DFT results

We ran vdW-DF2 on a neutral Se vacancy (next to 3 In and 1 Sb) in AgIn4SbSe8 (R3m) (28-atom cell, from the pure elements) (remark: doubtful: it includes the strain energy of another functional's geometry) and found that its defect formation enthalpy ΔH_f is 0.02 eV.